Simulation summary

Calculations on orthorhombic CoAg₇ intermetallic (space group Fmmm) with HSE12s yield a net magnetic moment μ of 0.00 μ_B/atom. Calculations on tetragonal Co₂MnFe intermetallic (space group P4/mmm) with PBEsol yield a net magnetic moment μ of 2.21 μ_B/atom. Calculations on tetragonal SrRuO₃ (strontium ruthenium oxide) (space group I4/mcm) (ε_[001] = +1%, uniaxial) with mBEEF yield a net magnetic moment μ of 0.40 μ_B/atom. When unstrained SrRuO3 (GdFeO3-type orthorhombic perovskite, Pnma) is measured, the saturation moment per atom is 0.32 μB (approximate). With WC, we obtain for orthorhombic MnCoRuSn intermetallic (space group Pmmm) a net magnetic moment μ of 1.01 μ_B/atom. Calculations on orthorhombic ZrCo₂Ge (zirconium cobalt germanide) (space group Immm) with PBEsol yield a net magnetic moment μ of 0.50 μ_B/atom. Calculations on PtAsO2F6 (space group Cmmm) with r2SCAN+rVV10 yield a net magnetic moment μ of 0.10 μ_B/atom. Calculations on tetragonal Sc₅Co₄Ni intermetallic (space group P4/mmm) (ε_[100] = +2.4%, uniaxial) with HISS yield a net magnetic moment μ of 0.17 μ_B/atom. With r2SCAN+SOC, we obtain for YTiInAl (space group P4mm) (on the lattice of YScInAl) a net magnetic moment μ of 0.27 μ_B/atom. With r²SCAN, we obtain for trigonal VSi₄C₅ (space group P3m1) a net magnetic moment μ of 0.10 μ_B/atom. With PBEsol+U, we obtain for tetragonal PrRhSi (praseodymium rhodium silicide) (space group P4/nmm) a net magnetic moment μ of 0.27 μ_B/atom. Calculations on triclinic CuC₂N₂S₂ (space group P1̄) with HSE06 yield a net magnetic moment μ of 0.00 μ_B/atom. With r2SCAN+rVV10, we obtain for antiperovskite Mn3PtN (space group Pm-3m) (on the lattice of Mn3CuN) a net magnetic moment μ of 2.17 μ_B/atom. With N12, we obtain for rhombohedral MnRu₂Sn intermetallic (space group R3̄m) (in the MnRu₂Ga lattice) a net magnetic moment μ of 0.00 μ_B/atom. Calculations on tetragonal Sc₂CoIn intermetallic (space group P4/mmm) with HISS yield a net magnetic moment μ of 0.30 μ_B/atom. Calculations on monoclinic V₂S₅ (vanadium sulfide) (space group C2/c) with HSE06 yield a net magnetic moment μ of 0.57 μ_B/atom. Calculations on rhombohedral YCrF₆ (yttrium chromium fluoride) (space group R3̄) (biaxial ε_∥ = -3%, (0001) plane) with PBEsol yield a net magnetic moment μ of 0.38 μ_B/atom.